Computed values

| crystal | symmetry | system | method | remark | result |
|---|---|---|---|---|---|
| monoclinic Cs2UO2Cl4 | C2/m | hole carriers | HSE06 + SOC | The holes are so heavy that they may hop rather than move in bands, which the calculation assumes | highest power factor over relaxation time (300 K) 10 ×10¹⁰ W/(m K² s); highest power factor over relaxation time (600 K) 12 ×10¹⁰ W/(m K² s); highest power factor over relaxation time (900 K) 13 ×10¹⁰ W/(m K² s) |
| tetragonal lanthanum zinc germanide La5ZnGe2 | I4/mcm | - | r2SCAN meta-GGA | - | field gradient Vzz (Zn) 0.96 ×10²¹ V/m²; field gradient's asymmetry (Zn) 0.00; quadrupole coupling size (Zn) 2.83 MHz; highest NQR line (Zn) 0.848 MHz; field gradient Vzz (Ge) 8.93 ×10²¹ V/m²; field gradient's asymmetry (Ge) 0.32 |
| monoclinic gallium niobium oxide GaNbO4 | C2/m | niobium on the gallium site | r²SCAN with HSE06 band edges | further charges may be stable | transition level above valence band (+2/+1) 3.89 eV; transition level below conduction band (+2/+1) 1.23 eV; transition level above valence band (+1/0) 4.33 eV; transition level below conduction band (+1/0) 0.79 eV; transition level above valence band (0/-1) 4.74 eV; transition level below conduction band (0/-1) 0.38 eV |
| monoclinic lanthanum vanadium oxide LaV3O9 | P2_1/m | chromium on the vanadium site, Wyckoff position 4f (0.44, 0.57, 0.3), growth conditions most favorable for the defect | r²SCAN with HSE06 band edges | - | formation energy with Fermi level in mid gap 1.40 eV |